Computed values

LaCuAu4Ga2 (R-3m) by r²SCAN → magnitude of CQ(Cu) 7.70 MHz, highest zero-field quadrupole resonance frequency of the Cu nuclei 3.85 MHz, electric field gradient (EFG) Vzz at gallium nuclei 2.74 ×10²¹ V/m², EFG asymmetry parameter η at the Ga site 0.00, magnitude of CQ(Ga) 11.3 MHz, highest zero-field quadrupole resonance frequency of the Ga nuclei 5.67 MHz
Fe2MnSi (P4/mmm) by r²SCAN → G-modulus 91.3 GPa, tensile modulus 236 GPa, Poisson's ratio ν 0.29, crystallographic density Dx 6.94 g/cm³, B 191 GPa, A^U 1.7
Cu6MgS6 (R-3m) by r²SCAN → ΔHf -0.47 eV per atom
LaMnSe3 (Pnma) by r²SCAN (remark: metallic, and in good metals electrons carry most of the heat) → Pugh's ratio B/G 2.40, compressional wave velocity 4.21 km s⁻¹, transverse sound velocity 2.18 km s⁻¹, average sound velocity 2.44 km s⁻¹, Debye temperature θD 255 K, glass limit of κ_lat 0.59 W/(m·K)